Simulation summary

Hf-Ir-Cu-Al compound HfIrCuAl (space group No. 216), (110) slab, 8.8 Å thin film | r2SCAN+SOC | work function φ 4.18 eV